Calculations on a thin (10-10)-oriented layer of Sc3RhNi2Sn3 (≈13-Å-thick layer with the outermost Sc substituted by Ti, indices in the ordered crystal's lattice basis) with GGA-PBEsol yield a mean distance to the closest neighbouring atom of 2.631 Å, a separation of the outermost nuclei along the surface normal of 10.55 Å and a d_NN between a substituted site and the rest of the film of 2.603 Å. Calculations on the Al5As2Sb3 (11-20) surface (R3m, no. 160) (6.3 Å thick film) with HSE yield a mean distance to the closest neighbouring atom of 2.547 Å, a vertical distance between the film's topmost and bottommost nuclei of 4.931 Å and a minimum atomic pair distance r_min of 2.420 Å. With r²SCAN, we obtain for the W4Mo (100) surface (I4/m, no. 87) (7.0 Å thick film) a mean distance to the closest neighbouring atom of 2.618 Å, a vertical distance between the film's topmost and bottommost nuclei of 5.951 Å and a minimum atomic pair distance r_min of 2.585 Å. With GGA-PBEsol, we obtain for the Mg2LaSnGe (100) surface (I4mm, no. 107) (8.8 Å thick film) a mean distance to the closest neighbouring atom of 2.801 Å, a vertical distance between the film's topmost and bottommost nuclei of 7.379 Å and a minimum atomic pair distance r_min of 2.639 Å. Calculations on the Al3PAs2 (10-10) surface (P63mc, no. 186) (3.4 Å thick film) with HSE yield a mean distance to the closest neighbouring atom of 2.343 Å, a vertical distance between the film's topmost and bottommost nuclei of 2.050 Å and a minimum atomic pair distance r_min of 2.289 Å. With r²SCAN, we obtain for the AuAlS2 (101) surface (P42/m, no. 84) (4.2 Å thick film) a mean distance to the closest neighbouring atom of 2.203 Å, a vertical distance between the film's topmost and bottommost nuclei of 3.374 Å and a minimum atomic pair distance r_min of 2.110 Å. Calculations on a sheet of Zr2TiPdTe8 (Pm) (2 layers) with r2SCAN+rVV10 yield a mean distance to the closest neighbouring atom of 2.761 Å, a separation of the outermost nuclei along the surface normal of 10.38 Å and an average spacing between adjacent layers of 6.690 Å. Calculations on the (100) surface of CaAl2Te4 (P4/nbm) (12.0 Å film) with HSE yield a mean distance to the closest neighbouring atom of 2.723 Å, a vertical distance between the film's topmost and bottommost nuclei of 11.13 Å and a minimum atomic pair distance r_min of 2.608 Å. Calculations on the (101) surface of V4FeGe3 (I4/mcm) (8.5 Å film) with r²SCAN (remark: doubtful) yield a mean distance to the closest neighbouring atom of 2.478 Å, a vertical distance between the film's topmost and bottommost nuclei of 7.184 Å and a minimum atomic pair distance r_min of 2.424 Å. Calculations on the (111) surface of Ba2IrO6 (Fm-3m) (14.0 Å film) with r²SCAN yield a mean distance to the closest neighbouring atom of 2.078 Å, a vertical distance between the film's topmost and bottommost nuclei of 11.60 Å and a minimum atomic pair distance r_min of 1.849 Å. Calculations on the CdSn3Se4 (10-10) surface (R-3m, no. 166) (3.6 Å thick film) with r²SCAN yield a mean distance to the closest neighbouring atom of 2.657 Å, a vertical distance between the film's topmost and bottommost nuclei of 3.585 Å and a minimum atomic pair distance r_min of 2.498 Å. With r²SCAN, we obtain for the (110) surface of Ca3Mg4Sc (P4/mmm) (10.7 Å film) a mean distance to the closest neighbouring atom of 3.220 Å, a vertical distance between the film's topmost and bottommost nuclei of 8.564 Å and a minimum atomic pair distance r_min of 2.971 Å. With HSE, we obtain for the (100) surface of Pb5S3Se2 (C2/m) (12.2 Å film) a mean distance to the closest neighbouring atom of 2.798 Å, a vertical distance between the film's topmost and bottommost nuclei of 11.52 Å and a minimum atomic pair distance r_min of 2.715 Å. Calculations on the CoNi2B (110) surface (Cmcm, no. 63) (12.9 Å thick film) with GGA-PBEsol yield a mean distance to the closest neighbouring atom of 1.990 Å, a vertical distance between the film's topmost and bottommost nuclei of 12.02 Å and a minimum atomic pair distance r_min of 1.896 Å. Calculations on the (10-10) surface of Pt2AuCu (R-3m) (8.0 Å film) with r²SCAN yield a mean distance to the closest neighbouring atom of 2.618 Å, a vertical distance between the film's topmost and bottommost nuclei of 7.378 Å and a minimum atomic pair distance r_min of 2.464 Å. With r²SCAN, we obtain for the Ta3Mo2 (110) surface (I4/mmm, no. 139) (9.1 Å thick film) a mean distance to the closest neighbouring atom of 2.702 Å, a vertical distance between the film's topmost and bottommost nuclei of 6.783 Å and a minimum atomic pair distance r_min of 2.666 Å. Calculations on the Mg5In (100) surface (Amm2, no. 38) (8.1 Å thick film) with r²SCAN yield a mean distance to the closest neighbouring atom of 3.073 Å, a vertical distance between the film's topmost and bottommost nuclei of 6.364 Å and a minimum atomic pair distance r_min of 3.019 Å. With r²SCAN, we obtain for the Sr2Ag6Sn (11-20) surface (P-3m1, no. 164) (11.9 Å thick film) a mean distance to the closest neighbouring atom of 2.887 Å, a vertical distance between the film's topmost and bottommost nuclei of 11.62 Å and a minimum atomic pair distance r_min of 2.727 Å. Calculations on the (110) surface of V5Cr3 (P4/mmm) (10.2 Å film) with r²SCAN yield a mean distance to the closest neighbouring atom of 2.435 Å, a vertical distance between the film's topmost and bottommost nuclei of 8.106 Å and a minimum atomic pair distance r_min of 2.396 Å. Calculations on the Y4ZnGa3 (010) surface (Imm2, no. 44) (8.6 Å thick film) with r²SCAN yield a mean distance to the closest neighbouring atom of 2.772 Å, a vertical distance between the film's topmost and bottommost nuclei of 6.359 Å and a minimum atomic pair distance r_min of 2.569 Å. Calculations on the BaGa (100) surface (I4/mmm, no. 139) (3.7 Å thick film) with r²SCAN yield a mean distance to the closest neighbouring atom of 2.933 Å, a vertical distance between the film's topmost and bottommost nuclei of 2.550 Å and a minimum atomic pair distance r_min of 2.456 Å. Calculations on the Y2PdCuAl4 (010) surface (Amm2, no. 38) (6.4 Å thick film) with r²SCAN yield a mean distance to the closest neighbouring atom of 2.639 Å, a vertical distance between the film's topmost and bottommost nuclei of 4.288 Å and a minimum atomic pair distance r_min of 2.506 Å. Calculations on the BaCaSb (100) surface (P4/nmm, no. 129) (4.9 Å thick film) with r²SCAN yield a mean distance to the closest neighbouring atom of 3.261 Å, a vertical distance between the film's topmost and bottommost nuclei of 3.723 Å and a minimum atomic pair distance r_min of 3.132 Å. Calculations on the AlP (001) surface (P42/mnm, no. 136) (11.7 Å thick film) with HSE yield a mean distance to the closest neighbouring atom of 2.325 Å, a vertical distance between the film's topmost and bottommost nuclei of 10.03 Å and a minimum atomic pair distance r_min of 2.302 Å.